Calculated properties

Calculations on Hg2ZnTe3 (space group Cc, no. 9) with r2SCAN yield a volume of 32.9 Å³/atom.
With r2SCAN, we obtain for Ba6Ge5N2 (space group Pmmn) a formation energy of -0.74 eV/atom.
With r²SCAN+rVV10, we obtain for Sc4Te5Se (space group C2/m) a formation energy of -1.44 eV/atom.
Calculations on TiMoC2 (space group R-3m, no. 166) with r2SCAN yield a density of 6.85 g/cm³, an energy above competing phases of 108 meV/atom, a cohesive energy of 6.90 eV/atom and a states at Fermi level of 0.31 per eV per atom.
With r2SCAN, we obtain for Ni5P4 (pentanickel tetraphosphide) (space group P63mc, no. 186) a shear modulus of 86 GPa and a Young's modulus of 224 GPa.
Calculations on collinsite (Ca2Mg(PO4)2·2H2O) with r²SCAN+U, at the ground state's structure yield an estimated depth of Ce³⁺'s 5d level below the conduction band of 1.75 eV.
Calculations on a (20-1) slab of Zr2TiN2 (space group C2/m, no. 12) with r2SCAN yield a surface energy of 1.70 J/m2.
Calculations on a neutral O vacancy in ScGaO3 (space group P63cm, no. 185) with r2SCAN yield a change of the net moment by a vacancy of 0.00 μB.
Calculations on PrIrCl (space group R-3m, no. 166) with r²SCAN+rVV10 yield a formation energy of -1.59 eV/atom.
With r2SCAN, we obtain for Sr3InCrO6 (space group R-3c, no. 167) a net magnetic moment of 0.00 μB/atom.
With PBEsol, we obtain for Ta11WSi24 (space group C2, no. 5) a density of 9.24 g/cm³, an energy above competing phases of 7 meV/atom and a states at Fermi level of 0.39 per eV per atom.
With r²SCAN+rVV10, we obtain for KAlMo2O8 (potassium aluminum molybdate) (space group P-3m1, no. 164) a net magnetic moment of 0.00 μB/atom.